Computed values

gaseous Se(iPr)2, name: diisopropylselenium / ωB97M-V//ωB97X-D3(BJ) / Se 4p component of the MO emptied upon vertical ionization 92 % / H 1s component of the MO emptied upon vertical ionization 4 % / √⟨r²⟩ of the orbital emptied upon vertical ionization 1.6 Å
gaseous SeH(SH), name: hydrido(sulfanyl)selenium / ωB97M-V//ωB97X-D3(BJ) / Se 4p component of the MO emptied upon vertical ionization 92 % / √⟨r²⟩ of the orbital emptied upon vertical ionization 1.5 Å
gaseous SeHEt, name: ethylhydridoselenium / ωB97M-V//ωB97X-D3(BJ) / Se 4p component of the MO emptied upon vertical ionization 95 % / √⟨r²⟩ of the orbital emptied upon vertical ionization 1.5 Å
gaseous SeHF, name: fluorohydridoselenium / ωB97M-V//ωB97X-D3(BJ) / Se 4p component of the MO emptied upon vertical ionization 89 % / F 2p component of the MO emptied upon vertical ionization 10 % / √⟨r²⟩ of the orbital emptied upon vertical ionization 1.4 Å
gaseous SeH(vinyl), name: hydrido(vinyl)selenium / ωB97M-V//ωB97X-D3(BJ) / Se 4p component of the MO emptied upon vertical ionization 70 % / C 2p component of the MO emptied upon vertical ionization 29 % / √⟨r²⟩ of the orbital emptied upon vertical ionization 1.8 Å
gaseous SeMe(NCO), name: (isocyanato)(methyl)selenium / ωB97M-V//ωB97X-D3(BJ) / Se 4p component of the MO emptied upon vertical ionization 75 % / N 2p component of the MO emptied upon vertical ionization 11 % / O 2p component of the MO emptied upon vertical ionization 7 % / √⟨r²⟩ of the orbital emptied upon vertical ionization 1.8 Å
gaseous Se(OH)(OiPr), name: hydroxo(isopropoxo)selenium / ωB97M-V//ωB97X-D3(BJ) / Se 4p component of the MO emptied upon vertical ionization 83 % / O 2p component of the MO emptied upon vertical ionization 11 % / √⟨r²⟩ of the orbital emptied upon vertical ionization 1.5 Å